Simulation summary

According to vdW-DF-cx, Hf$_3$SnSe$_8$ (P$\bar{3}$m1, trigonal) (remark: doubtful: it includes the strain energy of another functional's geometry) has an E$_{mix}$ (ref. SnSe$_2$ and HfSe$_2$, both P$\bar{3}$m1) of 39.25 meV per atom.
According to r2SCAN+rVV10, HfSn$_3$Se$_8$ (P$\bar{3}$m1, trigonal) (remark: doubtful: it includes the strain energy of another functional's geometry) has an E$_{mix}$ (ref. SnSe$_2$ and HfSe$_2$, both P$\bar{3}$m1) of 44.43 meV per atom.